FrPbSb [C2/m] by SG4 → electronic DOS in a window of about ±0.2 eV centered on the Fermi energy 0.188 states/eV per atom
Pt2Ag5, (100) film, about 9 Å thick ({310} on the underlying cubic axes) by GGA-PBEsol (remark: doubtful) → electronic DOS in a window of about ±0.2 eV centered on the Fermi energy 0.316 states/eV per atom
RuV8(110) surface [I4/mmm], 12.6 Å slab by MS-PBEl → electronic DOS in a window of about ±0.2 eV centered on the Fermi energy 1.263 states/eV per atom
ZnIr2Hf(110) surface [Fm-3m], 6.6 Å slab by optB86b-vdW (remark: doubtful) → electronic DOS in a window of about ±0.2 eV centered on the Fermi energy 0.555 states/eV per atom